La2NiAlO6 (space group No. 12) | RPBE (remark: doubtful: the gap is so narrow that the bands may be inverted) | electron effective mass m* 1.40 mₑ
Sc2MgCdAl2O8 (space group No. 6), on the lattice of Sc2MgCdGa2O8 | DFT-PBE | electron effective mass m* 0.44 mₑ
BaTi2O5 (space group No. 12), +1.5% biaxial strain in the (001) plane | DFT-PBE | electron effective mass m* 0.92 mₑ
Y2ScInN4 (space group R-3m) | DFT-PBE | electron effective mass m* 0.41 mₑ
InGa3Al2N6 (space group No. 156), +1.5% biaxial strain in the (0001) plane | PBE+D4 | electron effective mass m* 0.17 mₑ
KScHf2O6 (space group No. 25) | DFT-PBE | electron effective mass m* 2.51 mₑ
SnO2 (space group No. 15) | DFT-PBEsol | electron effective mass m* 0.28 mₑ; vs observed: SnO2 (P42/mnm): electron mass = 0.3 m_e (density-of-states)
SrWO4 (space group No. 88), at 6 GPa | DFT-PBE | electron effective mass m* 3.17 mₑ
WMoSe3Te (space group P3m1), -3.6% biaxial strain in the (0001) plane | DFT (LDA) | electron effective mass m* 0.53 mₑ
MgCd2ZnO4 (space group No. 156) | revPBE | electron effective mass m* 0.13 mₑ
Cd2SSe (space group No. 156), +2.25% biaxial strain in the (11-20) plane, other dimensions held | DFT-PBEsol | electron effective mass m* 0.07 mₑ
AgScGe2O6 (space group No. 148) | PW91 | electron effective mass m* 0.42 mₑ
InGaS3 (space group R32), +1.6% biaxial strain in the (0001) plane | DFT-PBE | electron effective mass m* 0.07 mₑ
NaOH (space group No. 57), +1.5% biaxial strain in the (010) plane, other dimensions held | DFT (LDA) (remark: doubtful: it relaxed to a cell whose proportions differ from the given one's by over 8%) | electron effective mass m* 0.42 mₑ
HfZr3O8 (space group No. 38) | vdW-DF-cx | electron effective mass m* 0.83 mₑ
HfTiS2Se2 (space group No. 5) | GLLB-SC | electron effective mass m* 1.41 mₑ